Calculated properties

HSE06 on r²SCAN geometries run on aluminum nitride (AlN) (space group P63mc, No. 186), helium interstitial at the I1 intrinsic stacking fault on the (0001) plane, q = 0 (remark: not checked against measurements) finished: segregation energy (on the lowest site in the fault, negative if bound) = 0.322 eV, segregation energy (on the lowest site near the fault, negative if bound) = -0.005 eV
a collision-limit estimate on r²SCAN-D4//PBE0-D3(BJ) run on gas-phase reaction CoCp(CO)(thf) → CoCp(CO) + THF, thf: tetrahydrofuran (remark: not checked against measurements; a ground state's spin is unsure; at the collision or kT/h limit) finished: log10 of an upper bound on the high-pressure rate constant in s⁻¹ (200 °C) = 13.0
DFT (PBEsol) run on tetragonal (P42/nmc) ZrO2:Y with Y at a cation-site fraction of 6.25% and compensating V_O at an O-site fraction of 1.56%, fully relaxed, single Zr30Y2O63 SQS (remark: the same calculation in r2SCAN+rVV10 missed its lab check) finished: mean static permittivity (at fixed strain) = 43.3, lowest principal static permittivity (at fixed strain) = 22.6, middle principal static permittivity (at fixed strain) = 52.6, highest principal static permittivity (at fixed strain) = 54.6
a collision-limit estimate on ωB97M-V//PBE0-D3(BJ) run on gas-phase reaction Ti(MeCp)(NEtMe)3 → Ti(MeCp)(NEtMe)2 + NEtMe (remark: not checked against measurements) finished: log10 of an upper bound on the high-pressure rate constant in s⁻¹ (200 °C) = -7.4, log10 of an upper bound on the high-pressure rate constant in s⁻¹ (300 °C) = -2.4, log10 of an upper bound on the high-pressure rate constant in s⁻¹ (400 °C) = 1.1
transition-state theory on optB88-vdW//r²SCAN+rVV10 run on 4H-SiC(0001):H (one Si–H bond per topmost Si), reaction Si-H* + BuSH → Si-SBu* + H2 (BuSH = butanethiol), at a gas pressure of 10 Pa, in a 0.98 nm² simulation cell (remark: not checked against measurements; on the hexagonally stacked one of this polytype's two terraces) finished: log10 of the rate constant of desorption of the gaseous product in s⁻¹ (250 °C) = 11.6
HSE06 (relaxed in HSE06) run on N occupying the oxygen site in amorphous 1:1:2 In-Ga-Zn oxide, at an O position whose bonds measured 1.84 and 1.88 Å to Ga and 1.97 Å to Zn before the defect was introduced (remark: a learned potential made the glass; not checked against measurements, and a related check on crystals missed; the RPA puts such levels lower in energy; one site in one model; includes a lasting rearrangement of the glass) finished: transition level below conduction band (+1/-1) = 0.52 eV
r²SCAN + T-matrix and Boltzmann transport run on zincblende aluminum arsenide (space group F-43m, No. 216), point defect Co_Al, -1 charge state with 3 unpaired e⁻, excluding scattering by free carriers (remark: this method missed its lab check on dopants that give free carriers; the defect's scattering is probably a little low; leaves out scattering by the defect's spin or reorientation) finished: threshold defect concentration (lowering the lattice thermal conductivity at 300 K by 10%) = 1.3e+19 cm⁻³, threshold defect concentration (lowering the lattice thermal conductivity at 300 K by 50%) = 1.8e+20 cm⁻³
optB88-vdW//r²SCAN+rVV10 run on bare Cu(111) slab, inhibitor layer of (dimethylamino)dimethyl(octyl)silane (bound by SiMe2(nOct)(NMe2) → SiC12H28N* + ½ H2), 1.48 nm² surface unit cell (remark: r2SCAN+rVV10 missed its lab check on layers' densities and losses) finished: reaction energy per added molecule (from 0 to 0.7 per nm²) = -0.91 eV, reaction energy per added molecule (from 0.7 to 1.3 per nm²) = -0.78 eV, reaction energy per added molecule (from 1.3 to 2 per nm²) = 0.23 eV
ωB97M-V/C-PCM//B3LYP-D4 run on the aqueous reaction H2O + Si(OH)(GeH3)2(SiH3) → Si(OH)2(GeH3)2 + SiH4, undissociated molecules at 1 mol/L in pure water, no explicit solvent (remark: checked against only a few measurements) finished: Gibbs energy of reaction at 25 °C = -106.6 kJ/mol
ωB97M-V/SMD//B3LYP-D4 run on reaction of H3PO4 with GeF3–OGe(OH)3 (model compound for GeO2) that cleaves the Ge–O linkage in aqueous solution, extra explicit waters: 3, etchant: 1 M, mechanism: associative (remark: this method missed its lab check) finished: electronic energy of the fourth transition state relative to the separated reactants (Ge-O breaks) = -91.2 kJ/mol, electronic energy of the product complex relative to the separated reactants = -133.7 kJ/mol
r²SCAN+rVV10 run on bilayer heterostructure of H-MoSTe atop WSe2 (stacking sequence AbA BaB, Te-Mo-S with Te at the interface), stacking listed bottom to top, anions in uppercase, layers strained to a common in-plane lattice constant (remark: not checked against measurements) finished: valence band maximum relative to the vacuum above (at Γ) = -6.125 eV, share of the valence band maximum on layer 1 from the bottom = 2 %, share of the valence band maximum on layer 2 from the bottom = 98 %, conduction band minimum relative to the vacuum above (at K) = -5.230 eV, share of the conduction band minimum on layer 1 from the bottom = 100 %, share of the conduction band minimum on layer 2 from the bottom = 0.00 %
LAK on r²SCAN geometries run on In-Ga-Zn oxide (amorphous, 1:2:1 metal atomic ratio), O atom (neighbours Ga at 1.93 Å (which has 4 O), Ga at 1.96 Å (3 O), Zn at 2.20 Å (5 O), In at 2.29 Å (6 O); 2.67 Å from the defect) at an O vacancy (charge +1; the missing O was bonded to 1 In, 1 Ga and 1 Zn; nearest metals Ga at 1.9 Å, Zn at 2.0 Å, In at 2.9 Å, Ga at 3.1 Å and Ga at 3.2 Å) (remark: a learned potential made the glass; this form is never the stable one in HSE06) finished: net s spin on the atom (in its PAW sphere) = 0.006 electrons, net p spin on the atom (in its PAW sphere) = 0.068 electrons
ωB97M-V//ωB97X-D3(BJ) run on gaseous SiF(NH2)3, name: triaminofluorosilane finished: change in the cation's energy on relaxing from the neutral's geometry = -0.53 eV
harmonic transition-state theory on RPBE//rev-vdW-DF2 run on NH3* + Cl* → NH2* + HCl* on Rh(111) (4.0 Cl/nm² precoverage), 1.01 nm² surface supercell (remark: only an estimate, as no saddle converged) finished: log10 of the forward rate constant in s⁻¹ (200 °C, per site at unit coverages) = -3.1, log10 of the forward rate constant in s⁻¹ (300 °C, per site at unit coverages) = -0.4, log10 of the forward rate constant in s⁻¹ (400 °C, per site at unit coverages) = 1.6
ωB97M-V//ωB97X-D3(BJ) run on gaseous Ni(C2Me2)(CO)2, name: (2-butyne)dicarbonylnickel finished: Ni 3d share of the orbital emptied by vertical ionization = 78 %, C 2p share of the orbital emptied by vertical ionization = 16 %, root-mean-square radius of the orbital emptied by vertical ionization = 1.2 Å
r²SCAN+rVV10 run on hexagonal boron nitride, point defect Al_i finished: distance from the Al atom to its nearest neighbour, N (charge +3) = 2.08 Å, distance from the Al atom to its nearest neighbour, N (charge 0) = 2.15 Å, distance from the Al atom to its nearest neighbour, B (charge -1) = 2.03 Å
LAK on r²SCAN geometries run on amorphous phase of InGaZnO4 (270 K/ps quench), O atom (bonded to 1 In and 2 Ga; 3.08 Å from the defect) at an O vacancy (charge 0; the missing O was bonded to 1 In, 1 Ga and 2 Zn; nearest metals Ga at 1.5 Å, In at 1.9 Å, Zn at 2.2 Å, Zn at 2.5 Å and In at 3.5 Å) (remark: such values missed their lab check; a learned potential made the glass) finished: quadrupole coupling C_Q of ¹⁷O = 4.48 MHz
r²SCAN+rVV10 run on bare C54-TiSi2(001), reaction Mo(CO)6 → Mo(CO)5* + CO* (with further changes of bonds), 1.57 nm² cell (remark: this method missed its lab check on barriers; includes a rearrangement of the surface; other bonds change too; the adsorbed molecule has a nearly broken bond; the slab has a lower form) finished: activation barrier (from the adsorbed state) = 0.47 eV
ωB97M-V without VV10//ωB97X-D3(BJ) run on gaseous Ni(CO)2(SMe2), name: dicarbonyl(dimethyl sulfide)nickel finished: dipole moment = 4.44 D
r²SCAN-D4//PBE0-D3(BJ) run on gas-phase reaction PH2(NiPr2) → PH3 + iPrN=CMe2 (remark: not checked against measurements) finished: reaction enthalpy at 298 K = 41.1 kJ/mol
transition-state theory on rev-vdW-DF2//r²SCAN+rVV10 run on OH-terminated disordered RuO2 layer on Ru(0001) at 3.8 OH/nm², modelling native ruthenium oxide, reaction Ru(tmm)(CO)3 → Ru(tmm)(CO)2* + CO (Ru(tmm)(CO)3 = tricarbonyl(trimethylenemethane)ruthenium) at a full inhibitor layer of butanethiol (bound by BuSH + OH* → C4H9S* + H2O; 3.8 per nm²), at a gas pressure of 10 Pa, in a 1.57 nm² simulation cell (remark: not checked against measurements; a higher saddle may lie on the way; from a constrained structure, not a true saddle; its electronic state is in doubt; one patch of a glass that a learned potential made; other bonds change too; the true top may be higher; with estimated vibrations) finished: log10 of the rate constant of the reaction from the adsorbed state in s⁻¹ (250 °C) = -17.8
LAK ΔSCF on r²SCAN geometries run on non-crystalline Ga-Zn oxide of metal composition Ga:Zn = 5:1, O atom (neighbours Ga at 1.83 Å (which has 5 O), Ga at 1.90 Å (4 O), Zn at 1.99 Å (4 O); 1.79 Å from the defect) at an O vacancy holding one H (charge -1; as H on metal; the missing O was bonded to 2 Ga and 2 Zn; nearest metals Ga at 1.4 Å, Ga at 1.7 Å, Ga at 2.1 Å, Ga at 3.0 Å and Ga at 3.6 Å) (remark: not checked against measurements; a learned potential made the glass; metals trap two of the electrons, and in HSE06 such forms are almost never as stable as charge +1; without the cell's charged background, about 0.2 eV higher per unit of positive charge) finished: core-level O 1s binding-energy shift (relative to its element's mean in the defect-free film) = -1.19 eV
HSE06 on r²SCAN geometries run on non-crystalline In-Ga oxide of metal composition In:Ga = 2:1, O atom (bonded to 4 In; 3.51 Å from the defect) at an O vacancy (charge 0; the missing O was bonded to 2 In and 1 Ga; nearest metals In at 1.7 Å, In at 1.7 Å, Ga at 2.6 Å, Ga at 3.1 Å and Ga at 3.3 Å) (remark: such values missed their lab check; a learned potential made the glass; it may ionize in a larger cell) finished: quadrupole coupling C_Q of ¹⁷O = -2.16 MHz
r²SCAN+rVV10//rev-vdW-DF2 run on the reaction Al(CH3)2BrCl* → Al(CH3)2Br* + Cl* on Al-terminated Al3Ta(110) (remark: this method puts whole depositions too far uphill) finished: reaction energy (each species adsorbed separately) = -0.32 eV